First-principles data

(111) surface of silicon with every outermost atom terminated by a single bromine atom, etch step (*Si)3SiBr + HF(g) → (*Si)3SiF + HBr(g) (HF replacing Br), simulation box with 1.15 nm² in-plane area by r²SCAN+rVV10 => length of the new Si-F bond in the product 1.61 Å
α-cristobalite SiO2(101) with 4.9 single silanols per nm², etch step (*O)3Si(NH2) + HF(g) + H2O(g) → (*O)2SiF(NH2) + *OH + H2O(g) (HF breaking the Si-O back bond, with H2O as the proton's relay), 1.63 nm² cell by r²SCAN+rVV10 => length of the new Si-F bond in the product 1.60 Å, length of the new O-H bond in the product 0.96 Å